- MnSc2Hf2N5 (C2/m): r2SCAN net magnetization 0.0 Bohr magnetons per atom
- Th3N4 (I-43d): HSE06 net magnetization 0.0 Bohr magnetons per atom
- BeIn2SiS4 (P-1): r2SCAN net magnetization 0.0 Bohr magnetons per atom
- Zr$_3$Ti$_3$BSb$_2$ (P$\bar{6}$2m): r2SCAN net magnetization 0.0 Bohr magnetons per atom
- LiCu2PSe4 (I-4): PBEsol net magnetization 0.0 Bohr magnetons per atom
- In$_2$Nb$_5$N$_6$ (P$\bar{6}$m2): r2SCAN net magnetization 0.0 Bohr magnetons per atom
- HgCd$_4$ZnTe$_2$Se$_4$ (C2): r2SCAN+rVV10 net magnetization 0.0 Bohr magnetons per atom
- Ta2CuAl3 (P63/mmc): r2SCAN net magnetization 0.0 Bohr magnetons per atom
- KPb$_2$BiSe$_2$S$_2$ (C2/m): r2SCAN+rVV10 net magnetization 0.0 Bohr magnetons per atom
- tetragonal LaOF: r2SCAN net magnetization 0.0 Bohr magnetons per atom
- CuMgInTe$_3$ (Cm): r2SCAN+rVV10 net magnetization 0.0 Bohr magnetons per atom
- Ni$_2$GaGe$_3$ (R3m): r2SCAN net magnetization 0.0 Bohr magnetons per atom
- ScZr3N4 (Pm-3m): PBEsol net magnetization 0.0 Bohr magnetons per atom
- ScHf$_5$N$_4$ (C2/m): r2SCAN net magnetization 0.0 Bohr magnetons per atom
- Ca5N3 (C2/m): r2SCAN+rVV10 (remark: the magnetic order is undecided) net magnetization 0.0 Bohr magnetons per atom
- HgZn$_2$BeTe$_4$ (P$\bar{4}$m2): r2SCAN+rVV10 net magnetization 0.0 Bohr magnetons per atom
- Fe$_{13}$Cu$_2$Si$_4$ (Cmmm): r2SCAN net magnetization 1.6 Bohr magnetons per atom
- Sr$_3$Lu$_4$O$_9$ (R3): r2SCAN net magnetization 0.0 Bohr magnetons per atom
- CsK$_2$B$_6$O$_{10}$Br (Cm): PBE0 net magnetization 0.0 Bohr magnetons per atom
- RbF·H$_2$O (C2/m): r2SCAN net magnetization 0.0 Bohr magnetons per atom
- CsKAl$_6$O$_4$N$_4$ (C222): r2SCAN+rVV10 net magnetization 0.0 Bohr magnetons per atom
- ZnAlBO$_4$ (Pnma): r2SCANh net magnetization 0.0 Bohr magnetons per atom
- CoTi$_3$V$_4$S$_{14}$ (P3): r2SCAN net magnetization 0.1 Bohr magnetons per atom
- Hf$_8$In$_2$Al$_2$N$_5$ (P$\bar{3}$m1): r2SCAN net magnetization 0.0 Bohr magnetons per atom
- Sn2SiO4 (Cc): r2SCANh net magnetization 0.0 Bohr magnetons per atom
- Mg$_3$Zn$_5$Mo$_8$O$_{31}$(O$_2$) (Pm): HSEsol net magnetization 0.0 Bohr magnetons per atom
- PdGe11O24 (P-1): r2SCANh net magnetization 0.0 Bohr magnetons per atom
- GdBi8Ge7SbTe19 (Cm): r2SCAN+rVV10 (remark: the magnetic order is undecided) net magnetization 0.2 Bohr magnetons per atom
- Mn$_4$FeSb$_4$ (C2/m): r2SCAN net magnetization 0.0 Bohr magnetons per atom
- Zr2N2Te (P42/nmc): r2SCAN net magnetization 0.0 Bohr magnetons per atom
- Fe$_2$Ga(AsO$_4$)$_3$ (C2): HSE06 net magnetization 0.0 Bohr magnetons per atom
- ErCuGe (P63mc): r2SCAN (remark: 4f moments left out) net magnetization 0.0 Bohr magnetons per atom